CaSn2O3 (space group Pnma), (010) surface, ending in Sn over O by r²SCAN+rVV10 -> surface energy 0.21 J m-2
monoclinic In$_2$Se$_3$ (space group No. 9), (010) slab, InSe$_2$ termination above Se by r²SCAN+rVV10 -> surface energy 0.48 J m-2